Simulation summary

bare (0001)-oriented β-Si3N4 surface, surface Si atom (bonded to 3 N, and to F of the adsorbate; 0.2 Å below the adsorbate-free surface's top heavy atom; Si-N 1.72 to 1.75 Å, Si-adsorbate F 1.58 Å) beside reacted octafluorocyclobutane (split into C4F5 (on N and Si) and 3 × F (on Si)), at a coverage of 0.67/nm² | PBEsol ΔSCF on r²SCAN+rVV10 geometries (remark: its lab check passed, but had no case like this; the surface is metastable, as it has a lower form; other products may be lower) | binding energy E_b of the silicon 2p3/2 level with respect to the vacuum level of the surface without adsorbates (calibrated to one measured line): 107.72 eV | Si 2p3/2 binding energy shift relative to the substrate peak: 1.00 eV